WC+SOC gives the (0001) surface of LiAg2 in P-3m1 (20.6 Å film) a density of states N(E) averaged over approximately E_F ± 0.2 eV of 0.279 states/eV per atom. DFT (LDA) gives a sheet of CuScAsCl in R3m (number of layers: 1) a density of states N(E) averaged over approximately E_F ± 0.2 eV of 0.944 states/eV per atom. DFT-PBEsol gives a (100)-oriented CoNiSi4 surface in C2/m (film thickness 6.2 Å) (remark: doubtful) a density of states N(E) averaged over approximately E_F ± 0.2 eV of 0.228 states/eV per atom. DFT-PBE gives a (100) film of AgAl3 (about 10 Å thick ({111} on the underlying cubic axes), with Sn for the outermost Al) (remark: doubtful) a density of states N(E) averaged over approximately E_F ± 0.2 eV of 0.394 states/eV per atom. DFT (LDA) gives a (110)-oriented Fe3MnPtNi surface in P4mm (film thickness 3.6 Å) a density of states N(E) averaged over approximately E_F ± 0.2 eV of 1.216 states/eV per atom, a spin polarization near the Fermi level of -60.43 % and a largest atomic spin magnetic moment of 3.669 μB. DFT-PBEsol gives the (100) surface of NbWGe2Si2 in C2/m (8.1 Å film) a density of states N(E) averaged over approximately E_F ± 0.2 eV of 0.568 states/eV per atom. DFT (LDA) gives a (110) film of nickel monoaluminide (~12 Å thick, outermost Al replaced by Cu) a density of states N(E) averaged over approximately E_F ± 0.2 eV of 0.516 states/eV per atom. DFT-PBE predicts that Nb2C in P-3m1 has a density of states N(E) averaged over approximately E_F ± 0.2 eV of 0.459 states/eV per atom and an average electron speed at the Fermi level of 2.972 10⁵ m/s. DFT-PBE gives a (010)-oriented Ni2GeSi surface in Pmc21 (film thickness 16.8 Å) a density of states N(E) averaged over approximately E_F ± 0.2 eV of 0.416 states/eV per atom. DFT (LDA) gives a (11-20)-oriented Pb2CGe surface in R3m (film thickness 6.6 Å) (remark: doubtful) a density of states N(E) averaged over approximately E_F ± 0.2 eV of 0.414 states/eV per atom. DFT-PBE predicts that a (010) film of MgZn3O4 (about 8 Å thick ({110} on the underlying tetragonal axes), with Cu for the outermost Zn) (remark: doubtful) has a density of states N(E) averaged over approximately E_F ± 0.2 eV of 0.578 states/eV per atom and a spin polarization near the Fermi level of -53.48 %. PW91 gives the (100) surface of RuB2 in Pmmn (4.3 Å film) a density of states N(E) averaged over approximately E_F ± 0.2 eV of 0.445 states/eV per atom.